## Cu2AlBa in R3m, no. 160
GGA-PBEsol results
DOS near E_F (about ±0.2 eV): 0.721 states/eV per atom
average band velocity magnitude at E_F: 4.487 10⁵ m/s
C11: 113.8 GPa
C12: 41.60 GPa
C13: 18.86 GPa
C33: 84.05 GPa

## Li3SbS4 in P-43m, no. 215, +0.5% isotropic strain within the (001) plane
r²SCAN results
V/N: 22 Å³ per atom

## ordered Ga0.875Al0.125As0.875P0.125 in R3m, no. 160
r²SCAN results
mass density: 4.950 g/cm^3
mean nearest-neighbour distance: 2.435 Å
a-axis lattice constant: 3.989 Å
c-axis length: 78.16 Å
mean bond length between the P site and its 4 nearest neighbours: 2.405 Å

## Zr3ScAg4 in I4mm
MACE-MPA-0 (machine-learned potential) results
remark: without LO-TO splitting
highest phonon wavenumber at q = 0 (without LO–TO splitting): 214 cm-1